| compound | symmetry | case | method | remark | energy relative to the P6̄m2 ordering [meV atom⁻¹] |
|---|---|---|---|---|---|
| trigonal Ni₄AlAs₃ | P3̄m1, no. 164 | ordering with P3̄m1 symmetry, 12% of pairs unlike | SevenNet-0 (machine-learned potential) | - | 11.33 |
| trigonal VMo₂N₃ | P3̄m1, no. 164 | - | r²SCAN | doubtful: it includes the strain energy of another functional's geometry | -12.27 |
| trigonal Ni₄Bi₃Sb | P3̄m1, no. 164 | ordering with P3̄m1 symmetry, 50% of pairs unlike | PBE | doubtful: it includes the strain energy of another functional's geometry | -0.251 |
| HfZrN2 | Fdd2 | - | r²SCAN | doubtful: it includes the strain energy of another functional's geometry | 0.945 |
| trigonal HfMo₂N₃ | P3̄m1, no. 164 | - | WC | doubtful: it includes the strain energy of another functional's geometry | -16.47 |
| WSSe | P3m1 | - | SCAN | doubtful: it includes the strain energy of another functional's geometry | -3.076 |
| trigonal GeTiO₄ | P3̄m1, no. 164 | ordering with P3̄m1 symmetry, 25% of pairs unlike | rigid-ion Morse (force field) | - | 8.099 |
| HfZr2N3 | P-3m1 | - | r²SCAN | doubtful: it includes the strain energy of another functional's geometry | 1.106 |